First-principles data

triclinic NaLiLa4Co2O12 (P-1) by DFT-r2SCAN -> mass per unit volume 6.31 g/cm3, E_hull (compound itself excluded from the hull) 24 meV atom⁻¹, energy of cohesion 5.63 eV/atom
tetragonal Ac2TeSe (I4_1/amd) by r²SCAN+rVV10 -> mass per unit volume 8.03 g/cm3, E_hull (compound itself excluded from the hull) 35 meV atom⁻¹, energy of cohesion 5.15 eV/atom, DOS(EF) 0.61 per eV per atom
Pt2CuAl (I4/mmm) by DFT-r2SCAN -> mass per unit volume 14.53 g/cm3, E_hull (compound itself excluded from the hull) -51 meV atom⁻¹, energy of cohesion 5.46 eV/atom, DOS(EF) 0.23 per eV per atom
rhombohedral Yb3Ni7B2 (R-3m) by DFT-r2SCAN -> mass per unit volume 10.25 g/cm3, E_hull (compound itself excluded from the hull) -44 meV atom⁻¹, energy of cohesion 4.70 eV/atom, DOS(EF) 0.87 per eV per atom
orthorhombic Ti3Cd2B4 (Immm) by DFT-r2SCAN -> mass per unit volume 6.25 g/cm3, energy of cohesion 5.23 eV/atom, DOS(EF) 0.299 per eV per atom
rhombohedral Ni3InPbS2 (R-3m) by DFT-r2SCAN -> mass per unit volume 7.92 g/cm3, E_hull (compound itself excluded from the hull) 9 meV atom⁻¹, energy of cohesion 4.01 eV/atom, DOS(EF) 0.47 per eV per atom
orthorhombic Sc2TeS2 (Immm) by r²SCAN+rVV10 -> mass per unit volume 3.77 g/cm3, E_hull (compound itself excluded from the hull) 25 meV atom⁻¹, energy of cohesion 5.35 eV/atom
SnIrBr5 (Pnma), no spin by DFT-r2SCAN -> mass per unit volume 4.62 g/cm3, energy of cohesion 3.03 eV/atom
tetragonal Mn3GaGe4 (P-4n2) by DFT-r2SCAN -> mass per unit volume 7.10 g/cm3, E_hull (compound itself excluded from the hull) 153 meV atom⁻¹, energy of cohesion 3.49 eV/atom, DOS(EF) 0.43 per eV per atom
monoclinic Li2Mg3Hg3SiS9 (Cm) by r²SCAN+rVV10 -> mass per unit volume 4.15 g/cm3, energy of cohesion 3.41 eV/atom
BiS2 (Cmc21) by r²SCAN+rVV10 -> mass per unit volume 6.20 g/cm3, E_hull (compound itself excluded from the hull) 16 meV atom⁻¹, energy of cohesion 3.26 eV/atom
rhombohedral In15Se14 (R-3) by r²SCAN+rVV10 -> mass per unit volume 5.26 g/cm3, E_hull (compound itself excluded from the hull) 56 meV atom⁻¹, energy of cohesion 3.25 eV/atom, DOS(EF) 0.21 per eV per atom